ordered Ta₀.₅Nb₀.₅W (Pm) / r²SCAN / mean distance from the Nb site to its 8 nearest neighbours 2.799 Å
Ta2W2Nb (C2/m) / r²SCAN / mean distance from the Nb site to its 8 nearest neighbours 2.819 Å